Computed values

formula & case & functional & remark & average initial-state O 1s core-level binding energy shift relative to the same atoms in the defect-free structure [eV] \\
\hline
amorphous oxide of In and Zn in the atomic ratio 1:3 & 19 O atoms (those within 4 Å of the defect) at an O vacancy with one H 3.5 Å away (charge -1; as H on metal; the missing O was bonded to 1 In and 3 Zn; the metals nearest to the vacant site are Zn at 1.5 Å, Zn at 2.0 Å, Zn at 2.1 Å, In at 2.1 Å and In at 3.5 Å) & r2SCAN & not checked against measurements; a learned potential made the glass; it may ionize in a larger cell; metals trap two of the electrons, and in HSE06 such forms are almost never as stable as charge +1; without the cell's charged background, about 0.2 eV higher per unit of positive charge & -0.07 \\
amorphous Ga₂O₃ & 14 O atoms (those within 4 Å of the defect) at an O vacancy holding one H (charge +1; as H on metal; the missing O was bonded to 3 Ga; nearest metals Ga at 1.9 Å, Ga at 2.1 Å, Ga at 2.1 Å, Ga at 3.0 Å and Ga at 3.2 Å) & r2SCAN & not checked against measurements; a learned potential made the glass; without the cell's charged background, about 0.2 eV higher per unit of positive charge & 0.21 \\